Calculated properties

We ran r2SCAN on interstitial H in wurtzite AlN [P63mc] (charge -1, C3v symmetry, local vibrational mode: the 2nd highest of 2) and found that its fractional contribution of the defect's hydrogen atom to the kinetic energy of the mode is 0.95 and its vibration angle of the defect's H atom with respect to the c-axis is 1 degrees.
We ran r2SCAN+rVV10 on a Si atom (in C6H15O3Si; bonded to H and 3 O) of reacted Si(OEt)4 (split into C6H15O3Si (on Si) and C2H5O (on Si)) on pristine p(2×2)-reconstructed Si(100) with buckled dimers (coverage 0.85 per nm²) (remark: other products may be lower) and found that its r(Si-H) is 1.47 Å, its minimum Si–O bond length is 1.61 Å, its longest Si–O bond is 1.73 Å and its perpendicular height above the outermost heavy atom of the adsorbate-free substrate is 2.5 Å.